## MgY2ZrN4 (I-42m)
r²SCAN results
remark: without LO-TO splitting
highest zone-center phonon: 676 cm⁻¹

## Ag3CuAl4 (P4/mmm)
GGA-PBEsol results
remark: without LO-TO splitting
highest zone-center phonon: 290 cm⁻¹

## ZrPtGe (P63mc)
PET-OMAD-S (machine-learned potential) results
remark: without LO-TO splitting
highest zone-center phonon: 225 cm⁻¹

## Pt2AgCu5 (P4/mmm)
GGA-PBEsol results
remark: without LO-TO splitting
highest zone-center phonon: 234 cm⁻¹